monoclinic Br4LiSrTl [P21/m, no. 11]; r2SCAN+rVV10; electron m* (∥ b): 0.61 m₀; m_e*[001]: 0.68 m₀; effective electron mass along a*: 3.1 m₀
tetragonal MgMnP [P4/nmm, no. 129]; r²SCAN; unscreened Drude plasma energy: 1.75 eV; lowest-energy plasmon: 17.90 eV; fraction of incident sunlight absorbed by an opaque specimen: 58 %; T_lum (film thickness 10 nm): 34 %; ⟨ε_2^inter⟩ (800–2500 nm): 13